Calculated properties

r²SCAN predicts that an O atom (bonded to 2 In, 1 Ga and 1 Zn; 3.60 Å from the defect) at interstitial H (charge -1; as a hydroxyl; nearest metals Zn at 2.4 Å, Zn at 2.4 Å, In at 2.5 Å, Ga at 2.6 Å and In at 2.6 Å) in melt-quenched amorphous InGaZnO4 (quench rate 270 K/ps) (remark: such values missed their lab check; a learned potential made the glass; metals trap two of the electrons, and in HSE06 such forms are almost never as stable as charge +1) has a quadrupole coupling C_Q of ¹⁷O of -3.42 MHz and a field-gradient asymmetry η of 0.75.